Task: estimate the DFT (r2SCAN) result for FePaAsN (P4/nmm, no. 129).
Answer: interband ε2 (3 eV) 11 and interband ε2 (5 eV) 9.4

Q: What does DFT (r2SCAN) give for La2GaSi (Amm2)?
A: The interband ε2 (0.5 eV) is 14, the interband ε2 (0.75 eV) is 13, the interband ε2 (1 eV) is 19, the interband ε2 (1.25 eV) is 23, the interband ε2 (1.5 eV) is 19 and the interband ε2 (2 eV) is 17.